Calculated properties

[PBEsol on HSE06 geometries] hexagonal lanthana [P-3m1], Hf_La–Hf_La, charge +1, spin 1/2, about C1 symmetry, nucleus: Hf with 5 O at 2.02 to 2.12 Å, part of the defect and with the most spin (remark: this charge is never the stable one; the isotropic part lacks core polarization): ¹⁷⁷Hf isotropic hyperfine parameter a_iso = 12.6 MHz, ¹⁷⁷Hf anisotropic hyperfine parameter b (A∥ = a + 2b) = 5.04 MHz
[binary-encounter-Bethe (BEB) theory on G0W0 levels//ωB97X-D3(BJ)] gaseous GeHBr2, name: dibromogermyl radical (remark: not checked against measurements): electron-impact total ionization cross section (TICS) at 70 eV = 12.6 Å², electron-impact total ionization cross section (TICS) at 100 eV = 11.6 Å², electron-impact total ionization cross section (TICS) at 200 eV = 8.49 Å², electron-impact total ionization cross section (TICS) at 500 eV = 4.68 Å², electron-impact total ionization cross section (TICS) at 1000 eV = 2.76 Å²
[PBEsol ΔSCF on r2SCAN+rVV10 geometries] Ir(111) surface with a 1/4 ML (2×2) oxygen overlayer in fcc hollow sites, Si atom (bonded to O and 3 C) of intact adsorbed SiMe3(OH), surface coverage 0.98 nm⁻² (remark: its lab check passed, but had no case like this): Si 2p3/2 binding energy (referenced to the Fermi level, calibrated to one measured line) = 100.74 eV
[r2SCAN+rVV10] 6-atom Sn nanocluster on bare Si-Co-Si-terminated CoSi2(111), lowest-energy flat-lying configuration: minimum Sn–Sn distance within the cluster = 3.07 Å, shortest adsorbate–Co(surface) distance = 2.69 Å, net Bader charge of the cluster = 1.75 e, Hirshfeld-partitioned net spin moment on the supported cluster = 0.0 μ_B, cluster–support adhesion energy, E_adh (gas-phase cluster fixed in the adsorbed geometry as reference, positive for binding) = 13.77 eV
[HSE06-D3(BJ)//r2SCAN+rVV10] hydroxylated monoclinic ZrO2(-111) with 2.3 terminal OH, 2.3 bridging OH and 2.3 H2O per nm², reaction O-H* + ZrCp(NMe2)3 → O-Zr(C5H5)(NMe2)2* + HNMe2 (first ligand exchange), 1.33 nm² surface cell (remark: not checked against measurements; includes a rearrangement after desorption): ΔE_des of the gaseous product = -0.37 eV
[r2SCAN+rVV10] antipolar o-HfO2 (Pbca) with 6.25% Mg cation substitution compensated by 3.12% vacancies on the O sublattice, in-plane lattice fixed to the polar phase's (111) plane at -2% biaxial strain, most stable orientation of this phase, one Hf30Mg2O62 special quasirandom structure: average volume per cation = 32.28 Å³, half the trace of the in-plane stress tensor (tensile positive) = -5.6 GPa
[rev-vdW-DF2 on r2SCAN+rVV10 geometries] amorphous As2Se3, one NO molecule (remark: not checked against measurements; a learned potential made the glass; the search can miss sites where the gas takes an electron or reacts; in some cells a lower path may be missing, or what the saddle joins is unconfirmed, or the gas is partly an ion, which semilocal DFT favours, or the gas only turns or shifts at the saddle, or the barrier is only a lower bound for its path): permeation energy barrier ΔE_perm (top of the easiest pathway through the glass, with the free gas as zero), median value for 5 cells = 0.38 eV, median of ETS − E_min for diffusion over 5 cells (TS: highest point of the easiest path through the glass, min: lowest-energy site) = 0.76 eV
[harmonic transition-state theory on RPBE//rev-vdW-DF2] H-transfer step AlH3(N(CH3)3)* → AlH2(N(CH3)3)* + H* on Mo(110) carrying 14.3 preadsorbed Al per nm², surface cell area 1.12 nm² (remark: may be too fast, as any rise to the separated fragments isn't counted): log10 k_fwd (s⁻¹) at 200 °C = 10.6, log10 k_fwd (s⁻¹) at 300 °C = 11.1, log10 k_fwd (s⁻¹) at 400 °C = 11.5, log10 of the reactive sticking coefficient at 300 °C = -0.2